Ni segregated at the Σ5 (210)[001] symmetric tilt grain boundary in bcc Mo, optimal segregation site, A = 0.89 nm² per solute atom; r2SCAN; shortest Ni–Mo interatomic distance involving the solute: 2.46 Å; q<sub>Bader</sub> of the Ni solute: -0.72 e; Voronoi atomic volume of segregated Ni: 13.7 Å^3